Simulation summary

Crystal; Space group; System; Method; Total magnetic moment per atom [Bohr magnetons per atom]
Co4Ni; Immm; -1.2% biaxial strain in the (100) plane; DFT-r2SCAN; 1.61